Simulation summary

| crystal | space group | system | theory | remark | result |
|---|---|---|---|---|---|
| O* on Co(0001) with 1 ML H* in fcc hollows | - | coverage 1.19 per nm², reacted: OH (with H from the surface, on Co) | RPBE | not checked against measurements; other products may be lower | E_ads for reactive adsorption from the gas phase (negative if exothermic) -4.42 eV |
| TiSi2 (titanium disilicide) | #70 | (131)-oriented surface, outer planes as cut: TiSi2/TiSi/Si/TiSi2 at depths of 0.0/1.7/1.8/2.3 Å, axes: 4.8 × 8.3 × 8.5 Å | RPBE//rev-vdW-DF2 | not checked against measurements; the surface reconstructs far from this termination | surface energy σ 1.89 J m⁻² |
| an isolated pair of neutral S and Nb atoms | - | lowest electronic state found, spin-unrestricted | scalar-relativistic Hartree-Fock | unlike r2SCAN's | net unpaired electron count at an internuclear distance of 0.2 Å 3; net unpaired electron count at an internuclear distance of 1 Å 5; net unpaired electron count at an internuclear distance of 1.1 Å 5; net unpaired electron count at an internuclear distance of 1.2 Å 5 |
| Al(CH3)2Cl adsorbate on Mo(321) | - | - | rev-vdW-DF2 | some starts fell apart, so it may be short-lived | shortest adsorbate-to-substrate Al–Mo bond distance 2.70 Å; shortest adsorbate-to-substrate C–Mo bond distance 2.68 Å; shortest adsorbate-to-substrate Cl–Mo bond distance 2.57 Å; Al–C bond distance in the adsorbate 2.02 Å; Al–Cl bond distance in the adsorbate 2.50 Å |
| polar orthorhombic (Pca21) ZrO2 with Zn on 3.12% of the cation sites and W on 3.12% of the cation sites | - | fully relaxed, single Zr30ZnWO64 SQS | r²SCAN+rVV10 | not checked against measurements | mean high-frequency relative permittivity 5.11 |
| amorphous In-Ga-Zn oxide (In:Ga:Zn = 2:1:1) | - | O atom (bonded to 1 In, 2 Ga and 1 Zn at 1.86 to 2.36 Å), defect-free, quenched sample 4 | DFT-r2SCAN | such values missed their lab check; a learned potential made the glass | nuclear quadrupole coupling constant C_Q of ¹⁷O -2.95 MHz; quadrupolar asymmetry 0.36 |
| Si2CN4 (silicon carbodiimide nitride) | #41 | aluminum interstitial defect (Al_i) | r²SCAN with HSE06 band edges | a lower state may be missing; a charge may not be stable; an unsure finite-size correction; the carriers may be the host's own; the host's gap may be too narrow | (-3/-4) level relative to the valence band maximum 5.64 eV; (-3/-4) level's depth below the conduction band minimum 0.13 eV |
| AlMe2(OiPr) adsorbed on Si(111), with one H on each top Si atom | - | adsorbed as the whole molecule, 0.87 per square nanometre | ωB97M-V//r²SCAN+rVV10 | not checked against measurements; counts from the monomer, though the vapour can be largely dimers | E_ads (negative for stable adsorption) -0.56 eV |
| gaseous Ta(SH)4 | - | name: tetrakis(sulfanyl)tantalum | CCSD(T)//ωB97X-D3(BJ) | not checked against measurements | IE_v 7.27 eV; adiabatic ionisation energy 6.83 eV; vertical electron affinity (VEA) 1.30 eV |
| gas-phase reaction BPhCl2 → BCl2 + Ph | - | - | ωB97M(2)//PBE0-D3(BJ) | not checked against measurements | bond-breaking enthalpy at 298 K 507.3 kJ mol⁻¹ |
| pristine Ru(0001) | - | reaction HfCp(NMe2)3 → Hf(C5H5)(NMe2)2* + NMe2* (HfCp(NMe2)3 = (cyclopentadienyl)tris(dimethylamido)hafnium) at a full inhibitor layer of ethanol (bound by EtOH → C2H5O* + ½ H2; 5.7 per nm²), less one molecule per cell,, 1.57 nm² slab cell, gas phase at 10 Pa | transition-state theory on r²SCAN+rVV10 | not checked against measurements; a product has no bond to the surface, and might desorb; an unconfirmed saddle; the inhibitors move aside, over an unknown barrier; with estimated vibrations | log₁₀ of the net reaction rate per surface site (s⁻¹) at 150 °C, side reactions ignored -14.3; log₁₀ of the net reaction rate per surface site (s⁻¹) at 250 °C, side reactions ignored -12.9; log₁₀ of the net reaction rate per surface site (s⁻¹) at 350 °C, side reactions ignored -12.0 |
| the reaction Hf(NH)Cl3* → HfCl3* + NH* on Hf/N-terminated HfN(100) | - | - | rev-vdW-DF2 | this method puts whole depositions too far uphill; the program warned about an electronic state | ΔE_rxn (species adsorbed separately) 2.31 eV |